Computed values

Calculations on the (110) tetragonal intermetallic VNiGa surface (space group I4mm, #107) (thickness t = 3.8 Å) with r2SCAN+rVV10 yield an electron work function of 4.63 eV.

With r2SCAN+D3(BJ), we obtain for an atomically thin sheet of rhombohedral bismuth selenide Bi₃Se₄ (space group R3̄m, #166) (1L) (remark: doubtful) an electron work function of 4.61 eV.

Calculations on a (001) film of Al5Se8 (about 10 Å thick, with S for the outermost Se) with DFT-HSE06 yield an electron work function of 5.79 eV.

Calculations on a (101̄0)-oriented film of intermetallic Hf₂Ni₄ZnIn (about 7 Å thick, with palladium in place of the outermost nickel) with DFT-r2SCAN yield an electron work function of 3.97 eV.

With DFT-r2SCAN, we obtain for a (100)-oriented film of SrSiAs₂O₈ (with a thickness of about 12 Å, orientation given in the ordered crystal's own axes) an electron work function of 7.53 eV.

Calculations on the (110) tetragonal zirconium titanium vanadium nitride ZrTi₂V₂N₅ surface (space group I4/mmm, #139) (thickness t = 8.5 Å) with DFT-r2SCAN yield an electron work function of 2.77 eV.

Calculations on a (100)-oriented film of manganese aluminum silicide Mn₂AlSi (with a thickness of about 8 Å, orientation given in the ordered crystal's own axes) with DFT (LDA) yield an electron work function of 4.77 eV.

Calculations on the (100) tetragonal intermetallic TiPtNiZn surface (space group I4̄m2, #119) (thickness t = 5.7 Å) with rMS-RPBEl yield an electron work function of 4.19 eV.